Computed values

DFT-r2SCAN gives BaNiGe (space group No. 62) a net moment of 0.00 μB/atom.
DFT-PBE gives Li₃Ni₂Ga₃ (space group No. 122) a net moment of 0.00 μB/atom.
DFT-PBE predicts that NdNiGa (space group No. 189) (remark: 4f moments left out) has a net moment of 0.00 μB/atom.
DFT-r2SCAN predicts that Mg₂FeAl₃S₈ (space group No. 160) has a net moment of 0.00 μB/atom.
DFT-HSE06 gives MgIn₂Te₄ (space group No. 121) a net moment of 0.00 μB/atom.
DFT-PBE gives Ag4GeTe3 (space group P63/mmc) a net moment of 0.00 μB/atom.
r²SCAN+U predicts that LiAuCr₂O₄ (space group No. 164) has a net moment of 0.00 μB/atom.
DFT-r2SCAN predicts that SrTaO₂N (space group No. 74) has a net moment of 0.00 μB/atom.
DFT-r2SCAN predicts that perovskite MnGeO₃ has a net moment of 0.00 μB/atom.
DFT-r2SCAN predicts that Zn2SiO4 (space group R-3) has a net moment of 0.00 μB/atom.
DFT-PBE gives UTc₂Sb (space group No. 225) a net moment of 0.30 μB/atom.
DFT-r2SCAN predicts that K₂MnCl₂F₄ (space group No. 139) has a net moment of 0.33 μB/atom.
DFT-r2SCAN predicts that ScZrCr4 (space group P-3m1) has a net moment of 0.00 μB/atom.
DFT-r2SCAN gives CsBaP (space group P4/nmm) a net moment of 0.00 μB/atom.
DFT-r2SCAN predicts that ScAl₃P₄ (space group No. 215) has a net moment of 0.00 μB/atom.
DFT-PBE predicts that Sb₂O₃ (space group No. 164) has a net moment of 0.00 μB/atom.
r²SCAN+rVV10 predicts that Cs₂CrI₄ (space group No. 123) has a net moment of 0.00 μB/atom.
r²SCAN+rVV10 predicts that Tl2CuPdCl6 (space group P21) (remark: the magnetic order is undecided) has a net moment of 0.10 μB/atom.
DFT-PBE gives CrAg₆Ge₆ (space group No. 164) a net moment of 0.00 μB/atom.
DFT-r2SCAN predicts that V₂Be₂SiB (space group No. 63) has a net moment of 0.00 μB/atom.
r²SCAN+rVV10 gives SiF4 (space group P42/nmc) a net moment of 0.00 μB/atom.
DFT-r2SCAN predicts that K3NaO2 (space group P42/mcm) has a net moment of 0.00 μB/atom.
optB86b-vdW predicts that 1T-Nb₂CS₂ (space group No. 164) has a net moment of 0.00 μB/atom.
DFT-r2SCAN gives Mg(BF₄)Br (space group No. 131) a net moment of 0.00 μB/atom.